Computed values

BaPbZr₂O₆ (Pmm2, no. 25), +3% uniaxial deformation along [001], cell otherwise fixed by DFT (LDA) => strain energy E_s 7.669 meV atom⁻¹
In4PAsSb2 (R3m), +1% biaxial strain in the (0001) plane by DFT-PBE => average volume per atom 33.1 Å³/atom